Calculated properties

Task: estimate the HSE06 with spin–orbit coupling result for electrons in Ag2InGaS4 (I-4).
Answer: S at carrier concentration 1e+18 cm⁻³ and T = 900 K -423 uV/K, S at carrier concentration 1e+19 cm⁻³ and T = 900 K -232 uV/K and S at carrier concentration 1e+20 cm⁻³ and T = 900 K -85 uV/K

Task: estimate the r²SCAN with spin–orbit coupling result for CB electrons in Ga6Ca5O14 (Cmc21).
Answer: S at carrier concentration 1e+18 cm⁻³ and T = 900 K -519 uV/K, S at carrier concentration 1e+19 cm⁻³ and T = 900 K -323 uV/K and S at carrier concentration 1e+20 cm⁻³ and T = 900 K -144 uV/K

Task: estimate the r²SCAN with spin–orbit coupling result for CB electrons in BaCO3 (Pmmn).
Answer: S at carrier concentration 1e+18 cm⁻³ and T = 900 K -862 uV/K, S at carrier concentration 1e+19 cm⁻³ and T = 900 K -664 uV/K, S at carrier concentration 1e+20 cm⁻³ and T = 900 K -465 uV/K and S at carrier concentration 1e+21 cm⁻³ and T = 900 K -267 uV/K

Task: estimate the r²SCAN with spin–orbit coupling result for mobile holes (h⁺) in Rh3LuC (Pm-3m) (remark: The undoped crystal's own electrons and holes change the coefficient by 10 μV/K or more up to 10²⁰ per cm³ at 300 K, up to 10²¹ at 600 K and up to 10²¹ at 900 K, and the second set's often at heavier doping and lower temperature too. Those values, of which some even have their sign reversed, hang on the overlap, and on giving electrons and holes the same relaxation time. r2SCAN can close a real gap. HSE06 gives these bands no gap).
Answer: S at carrier concentration 1e+18 cm⁻³ and T = 900 K 14 uV/K, S at carrier concentration 1e+19 cm⁻³ and T = 900 K 14 uV/K, S at carrier concentration 1e+20 cm⁻³ and T = 900 K 20 uV/K and S at carrier concentration 1e+21 cm⁻³ and T = 900 K 70 uV/K

Q: What does r²SCAN with spin–orbit coupling give for CB electrons in In4As3P (Pmm2) (remark: The undoped crystal's own electrons and holes change the coefficient by 10 μV/K or more up to 10¹⁸ per cm³ at 900 K, and the second set's often at heavier doping and lower temperature too. Those values hang on the gap, and on giving electrons and holes the same relaxation time. r2SCAN usually makes a gap too narrow. HSE06 gives these bands a gap of 0.59 eV)?
A: The S at carrier concentration 1e+18 cm⁻³ and T = 900 K is -145 uV/K and the S at carrier concentration 1e+19 cm⁻³ and T = 900 K is -102 uV/K.

Task: estimate the r²SCAN with spin–orbit coupling result for electrons in HfS2 (R-3m) (remark: The undoped crystal's own electrons and holes change the coefficient by 10 μV/K or more up to 10¹⁸ per cm³ at 900 K, and the second set's often at heavier doping and lower temperature too. Those values hang on the gap, and on giving electrons and holes the same relaxation time. r2SCAN usually makes a gap too narrow. HSE06 gives these bands a gap of 1.75 eV).
Answer: S at carrier concentration 1e+18 cm⁻³ and T = 900 K -682 uV/K, S at carrier concentration 1e+19 cm⁻³ and T = 900 K -496 uV/K, S at carrier concentration 1e+20 cm⁻³ and T = 900 K -301 uV/K and S at carrier concentration 1e+21 cm⁻³ and T = 900 K -129 uV/K

Q: What does r²SCAN with spin–orbit coupling give for CB electrons in NaYB4H16 (Cmcm)?
A: The S at carrier concentration 1e+18 cm⁻³ and T = 900 K is -692 uV/K, the S at carrier concentration 1e+19 cm⁻³ and T = 900 K is -494 uV/K, the S at carrier concentration 1e+20 cm⁻³ and T = 900 K is -297 uV/K and the S at carrier concentration 1e+21 cm⁻³ and T = 900 K is -117 uV/K.

Task: estimate the r²SCAN with spin–orbit coupling result for electrons in CuPtAsS2 (Cmc21) (remark: The undoped crystal's own electrons and holes change the coefficient by 10 μV/K or more up to 10²⁰ per cm³ at 300 K, up to 10²⁰ at 600 K and up to 10²¹ at 900 K, and the second set's often at heavier doping and lower temperature too. Those values hang on the overlap, and on giving electrons and holes the same relaxation time. r2SCAN can close a real gap. HSE06 gives these bands a gap of 0.43 eV).
Answer: S at carrier concentration 1e+18 cm⁻³ and T = 900 K -42 uV/K, S at carrier concentration 1e+19 cm⁻³ and T = 900 K -46 uV/K, S at carrier concentration 1e+20 cm⁻³ and T = 900 K -75 uV/K and S at carrier concentration 1e+21 cm⁻³ and T = 900 K -128 uV/K

Task: estimate the HSE06 with spin–orbit coupling result for electrons in HfZr3O8 (P1).
Answer: S at carrier concentration 1e+18 cm⁻³ and T = 900 K -839 uV/K, S at carrier concentration 1e+19 cm⁻³ and T = 900 K -641 uV/K, S at carrier concentration 1e+20 cm⁻³ and T = 900 K -443 uV/K and S at carrier concentration 1e+21 cm⁻³ and T = 900 K -248 uV/K

Q: What does r²SCAN with spin–orbit coupling give for mobile holes (h⁺) in LaLiGe2 (Pnma) (remark: The undoped crystal's own electrons and holes change the coefficient by 10 μV/K or more up to 10²¹ per cm³ at 300 K, up to 10²¹ at 600 K and up to 10²¹ at 900 K, and the second set's often at heavier doping and lower temperature too. Those values, of which some even have their sign reversed, hang on the overlap, and on giving electrons and holes the same relaxation time. r2SCAN can close a real gap. HSE06 gives these bands no gap)?
A: The S at carrier concentration 1e+18 cm⁻³ and T = 900 K is -5 uV/K, the S at carrier concentration 1e+19 cm⁻³ and T = 900 K is -5 uV/K, the S at carrier concentration 1e+20 cm⁻³ and T = 900 K is -5 uV/K and the S at carrier concentration 1e+21 cm⁻³ and T = 900 K is -4 uV/K.

Q: What does r²SCAN with spin–orbit coupling give for mobile holes (h⁺) in α-PtNa2O3 (C2/c)?
A: The S at carrier concentration 1e+18 cm⁻³ and T = 900 K is 826 uV/K, the S at carrier concentration 1e+19 cm⁻³ and T = 900 K is 628 uV/K, the S at carrier concentration 1e+20 cm⁻³ and T = 900 K is 430 uV/K and the S at carrier concentration 1e+21 cm⁻³ and T = 900 K is 230 uV/K.

Task: estimate the r²SCAN with spin–orbit coupling result for electrons in YIn(PO4)2 (I-4m2).
Answer: S at carrier concentration 1e+18 cm⁻³ and T = 900 K -562 uV/K, S at carrier concentration 1e+19 cm⁻³ and T = 900 K -366 uV/K, S at carrier concentration 1e+20 cm⁻³ and T = 900 K -181 uV/K and S at carrier concentration 1e+21 cm⁻³ and T = 900 K -66 uV/K